Simulation summary

Formula & Space group & Case & Functional & Remark & Result \\
\hline
MoRu5 & P-62m & - & AM05 & - & average volume per atom 13.6 Å³/atom \\
SrZn5 & P6/mmm & - & HSE06 hybrid DFT & - & lowest optical-branch frequency at the BZ center (negative for an imaginary mode) 54.60 1/cm \\
L12 Pd3Sn & Pm-3m & +3% biaxial strain in the (110) plane, other dimensions held & vdW-DF3-opt1 & - & theoretical bandgap 0.00 eV \\
NaGeN & P6_3mc & - & B3PW91 & - & theoretical Eg (direct) 3.411 eV \\
NiCu2 & P-3m1 & - & vdW-DF2 & - & density of states N(E) averaged over approximately EF ± 0.2 eV 0.648 states/eV per atom; mean carrier speed at the Fermi energy 4.526 10⁵ m/s \\
PbGe5 & P63mc & - & r2SCAN meta-GGA & doubtful; metallic, and in good metals electrons carry most of the heat; the lattice part leaves out scattering by electrons, so may be too high & lattice thermal conductivity in the c direction at 300 K 5.087 W/m-K \\
Mg5AsP7 & Cm & - & r2SCAN meta-GGA & doubtful & static dielectric constant κ 21.5 \\
Au5GeSb & P4/mmm & - & vdW-DF2 & - & average volume per atom 23.1 Å³/atom \\
CsZn2BO3Cl2 & R32 & -1.5% (0001) biaxial strain, out-of-plane dimension fixed & DFT (PBEsol) & - & theoretical Eg (direct) 4.283 eV \\
FrK4Br5 & Immm & uniaxial [010] strain of +1.2% & PET-MAD-S 1.6+D3(BJ) (machine-learned potential) & - & average volume per atom 39.0 Å³/atom \\
HgSc2Se2Te2 & C2 & - & DFT (PBEsol) & - & G_Hill 7.17 GPa; modulus of elasticity (Hill average) 19.33 GPa; ν_VRH 0.348; longitudinal sound velocity vl (polycrystalline) 2.416 km s⁻¹; polycrystalline transverse sound velocity 1.165 km s⁻¹ \\
Hf2ZrTiN2 & Amm2 & - & OFR2 & - & average volume per atom 14.6 Å³/atom \\
Hf3GaN2 & Immm & - & vdW-DF3-opt2 & doubtful: it includes the strain energy of another functional's geometry & formation energy -1.16 eV/atom \\
PdAl2 & I4/mmm & - & DFT (PBEsol) & - & lowest optical-branch frequency at the BZ center (negative for an imaginary mode) 175.2 1/cm \\
KTlTeSe4 & Cm & under biaxial strain of +1.6% in the (001) plane & DFT (PBEsol) & doubtful & static dielectric constant κ 31.4 \\
VWO5 & P4/n & - & rVV10 & - & bulk modulus K 32 GPa \\
Sn5GeSi3C & Cm & -4.5% (001) biaxial strain, out-of-plane dimension fixed & r2SCAN meta-GGA & - & density of states N(E) averaged over approximately EF ± 0.2 eV 0.051 states/eV per atom; ΔE vs. the undeformed cell 56.02 meV atom⁻¹; direction-averaged in-plane stress σip (positive for tension) -8.831 GPa \\
LaIn2BiTe2S2 & P2/m & - & PET-OMat-S (machine-learned potential) & doubtful: the cell and its end members may not have kept one structure & ΔE_mix vs. P2/m LaIn2BiTe4 and P2/m LaIn2BiS4 19.77 meV atom⁻¹ \\
Ba2NiN2 & Fmmm & - & optB88-vdW & - & largest atomic spin magnetic moment 0.839 μ_B \\
MoP2 & Cmc2_1 & uniaxial [100] strain of -1.5% & r2SCAN meta-GGA & - & lowest optical-branch frequency at the BZ center (negative for an imaginary mode) 218.9 1/cm \\
Ti6Ni4InGa & I4/mmm & - & PET-OMat-S (machine-learned potential) & - & G_Hill 37.96 GPa; modulus of elasticity (Hill average) 103.2 GPa; highest Gamma-point phonon wavenumber of the calculated cell 297.8 1/cm; ΔE_mix vs. P4/mmm Ti3Ni2Ga and P4/mmm Ti3Ni2In 11.76 meV atom⁻¹; ν_VRH 0.359; longitudinal sound velocity vl (polycrystalline) 5.142 km s⁻¹ \\
TiPdIn & P6_3/mmc & - & HSE12 & - & average volume per atom 17.1 Å³/atom \\
WF5 & C2/c & under biaxial strain of -1.2% in the (001) plane & rVV10 & - & theoretical bandgap 0.00 eV \\
NaBrF2 & P6_3/mmc & - & r2SCAN meta-GGA & - & conduction-band effective mass 0.84 mₑ \\
V7Ge & Pm-3 & - & HSE06 hybrid DFT & - & theoretical bandgap 0.00 eV \\
TaV2MoO6 & R3 & under an applied pressure of 5 GPa & HSE06 hybrid DFT & doubtful & net magnetization 0.30 Bohr magnetons per atom \\
Ba3Eu3Ca2Mg4 & I4/mmm & - & rVV10+U & not the ground state & density of states N(E) averaged over approximately EF ± 0.4 eV 1.086 states/eV per atom; degree of spin polarisation around EF 4.26 %; largest atomic spin magnetic moment 6.767 μ_B \\
YHfNO2 & I2_12_12_1 & - & DFT (PBEsol) & - & average volume per atom 12.9 Å³/atom \\
Ag3BiS2Te2 & C2 & - & mBEEF & - & average volume per atom 29.2 Å³/atom \\
Mg2Sn2P3Sb & C2 & - & SevenNet-0 (machine-learned potential) & - & average volume per atom 27.5 Å³/atom \\
Ba2MnCo3Sb4 & C222 & - & HSE06 hybrid DFT & - & theoretical bandgap 0.00 eV \\
Ag3In & P-6m2 & - & N12-SX & - & theoretical bandgap 0.00 eV \\